According to PET-MAD-S 1.6 (machine-learned potential), Zn2Sn2AsBiSb2 [C2, no. 5] has a V/N of 30.5 Å3/atom.
At the MACE-MPA-0 (machine-learned potential) level, BaH4O2BrCl [Cm, no. 8] shows a V/N of 22.8 Å3/atom.
According to r2SCAN0, ilmenite nickel titanium oxide [R-3, no. 148] (+3% strain applied along the [1-100] axis) (remark: not the ground state) has a calculated band gap E_g of 5.54 eV.
According to PET-OMAD-S (machine-learned potential), NiAs-type titanium monoarsenide (under 6 GPa) (remark: doubtful: it relaxed to a cell whose proportions differ from the given one's by over 8%) has a V/N of 16.1 Å3/atom.